First-principles data

At the rev-vdW-DF2 level, a SiH3Cl adsorbate on Si-terminated TaSi2(10-12) bearing 15.7 F atoms nm⁻² (1.53 nm² cell) (remark: the surface itself rearranges; the layer rearranges into a lower form than its reference; an adsorbed state may be short-lived; it may split as it lands; the layer has a lower arrangement that the search missed; the search may have missed a lower arrangement of the layer; may include a further rebuilding of the surface) shows a maximum Si–H bond distance in the adsorbate of 1.49 angstrom and an intra-adsorbate Si–Cl bond length of 2.09 angstrom.
At the DD-PBE0 on HSE06 geometries level, the Bi(Si)–S(Si) pair in diamond cubic silicon (Fd-3m, no. 227) (charge 0, spin 1/2, about Cs symmetry, nucleus: Si with 4 Si at 2.35 to 2.37 Å, 3.73 Å from the atom with the most spin, mean of 2 alike) (remark: probably depends on the cell's size; the isotropic part lacks core polarization) shows an isotropic HFCC of ²⁹Si of -17.9 MHz and an anisotropic ²⁹Si hyperfine constant b (A∥ = a + 2b) of -0.88 MHz.
At the DFT-r2SCAN level, Nb(In) in zincblende indium phosphide (in its lowest form at each charge) shows a relaxation volume ΔV_rel of the +2 charge state, Fermi energy at the valence band edge of 0.9 Å3, a charge-state +2 relaxation volume, Fermi level pinned to the conduction band edge of 28.3 Å3, a formation energy shift per percent of tensile biaxial (001) strain, q = +2, at E_F = E_V of -4 meV/% and a formation energy strain slope, uniaxial tension ∥ [110], q = +2, E_F − E_VBM = 0 of -2 meV/%.
According to DFT-r2SCAN, Tc on Ti's site in rutile TiO2 (P42/mnm) (net spin 3 μB at charge 0 and 2 μB at charge -1) (remark: one charge would lose its carrier to a band; depends on the cell's size; the host also self-traps holes; such barriers missed their lab check, and real ones can be far lower) has a classical thermal barrier for hole capture from the 1D configuration-coordinate model, starting charge state -1 of 0.66 eV.